DFT results

Within r2SCAN on HSE06 geometries, boron replacing aluminum complexed with oxygen replacing nitrogen (BAl–ON) in aluminum nitride (charge 0, spin 1/2, about Cs symmetry, nucleus: Al with 4 N at 1.87 to 1.90 Å, 4.82 Å from the atom with the most spin, mean of 2 alike) (remark: the isotropic part lacks core polarization) is found to have an isotropic hyperfine parameter a for ²⁷Al of 16.9 MHz and an axial part b of the aluminum-27 hyperfine interaction (A∥ = A_iso + 2b) of 0.87 MHz.